Calculated properties

zinc-blende silicon carbide by PBE => ΔE relative to R3m 0.51 meV per atom